Calculated properties

Q: What does LDA give for HfZr5C3N3 [Cm] (-3.6% biaxial strain in the (001) plane)?
A: The N(E) within ~0.4 eV of EF is 0.301 states/eV per atom.

Task: estimate the AM05 result for NiPt₆Ru [P4/mmm].
Answer: magnetization M 0.11 μB/atom

Q: What does rSCAN give for Co₄Fe₃Pd [P6̄m2]?
A: The N(E) within ~0.2 eV of EF is 1.092 states/eV per atom, the electron spin polarization in an energy window around EF is -76.96 % and the maximum atom-resolved spin moment is 2.872 Bohr magnetons.

Task: estimate the r2SCAN result for ClCoO₆Rb [P312].
Answer: formation enthalpy -0.40 eV/atom